First-principles data

amorphous SiN:H network in which H makes up 20% of the atoms (Si44N62H26 cell), reaction Si-H + HBr → Si-Br + H2 of one molecule with one Si-H bond, cleavage of one typical 1.48 Å bond between the attacked Si (bonded to 1 H, 3 N) and H (bonded to 1 Si) by r²SCAN on r²SCAN+rVV10 geometries (remark: the same calculation in r2SCAN+rVV10 missed its lab check on reaction energies; the glass is a bond-switching model) → reaction energy E_rxn (w.r.t. the isolated molecule and bare glass, by-product outgassed, negative if downhill) 0.20 eV
bare Rh(111) by r²SCAN on r²SCAN+rVV10 geometries → work function φ 5.14 eV
β-Si3N4 (space group P63/m), C on N's site next to Ti on Si's site, charge -1, on the N site with 3 Si at 1.73 to 1.74 Å by r²SCAN (remark: such values missed their lab check) → initial-state N 1s core-level binding energy shift relative to the pristine crystal, averaged over 2 atoms at 2.3 Å from the defect center (lower value of 2 inequivalent site types at that distance) -1.23 eV, N 1s BE shift vs. defect-free bulk in the initial-state approximation (single atom 2.3 Å from the defect centre, higher-valued of 2 environments at this distance) -1.11 eV, mean initial-state Si 2p binding energy shift of 2 atoms at 2.4 Å from the defect centre, relative to the pristine crystal -1.21 eV, Si 2p initial-state CLS (binding-energy scale, perfect-crystal reference) of one atom at a distance of 3.0 Å from the defect centre -0.66 eV, mean initial-state Si 2p binding energy shift of 2 atoms at 3.1 Å from the defect centre, relative to the pristine crystal -0.72 eV, mean initial-state N 1s binding energy shift of 2 atoms at 3.1 Å from the defect centre, relative to the pristine crystal -0.65 eV
hydroxylated wurtzite ZnO(0001) with a bridging OH density of 5.6 × 10¹⁴ cm⁻², C atom (in C2H5O3Zn; bonded to 2 H, O and C) of the adsorbed product of the step O-ZnEt* + O3 → O-Zn(CH2CH2-OOOH)* (earlier: ZnEt2 binds at O-H and loses Et as C2H6), adsorption density 0.92 nm⁻² by PBEsol ΔSCF on r²SCAN+rVV10 geometries (remark: not checked against measurements; the slab has an unscreened polarization field; the product may have lower forms) → core-level C 1s binding-energy shift (relative to C bonded to 3 H and C in gaseous ZnEt2) -0.67 eV
N adatom on a freestanding 2H-MoTe2 monolayer by HSE (remark: the same atoms are lower as another defect; such values missed their lab check) → (+/2+) defect level above the top of the valence band -0.26 eV, (+/2+) defect level below the bottom of the conduction band 1.83 eV, (+2/+1) transition level referenced to vacuum -5.48 eV, (0/+) defect level above the top of the valence band 0.57 eV, (0/+) defect level below the bottom of the conduction band 1.00 eV, (+1/0) transition level referenced to vacuum -4.64 eV
Gd-substituted Ga0.75Sc0.25N in the rocksalt structure (Gd cation-site fraction 8.33%), no applied stress, one SQS realization with cell contents Ga32Sc12Gd4N48 by r²SCAN+rVV10 → cell volume per cation 21.08 Å3
the reaction CHCHO* → CHCO* + H* on Cu(111) by r²SCAN+rVV10//rev-vdW-DF2 (remark: not checked against measurements) → reaction energy with each species adsorbed separately 0.22 eV
clean (100)-oriented TiN surface, reaction imidazole → C3H3N2* + H* (by C-H scission, on the surface's metal atoms), 1.16 nm² periodic slab model by rev-vdW-DF2//r²SCAN+rVV10 (remark: r2SCAN+rVV10 missed its lab check on barriers; its electronic state is in doubt) → barrier height measured from the adsorbed state 1.17 eV, energy of the transition state with respect to the separated reactants 0.14 eV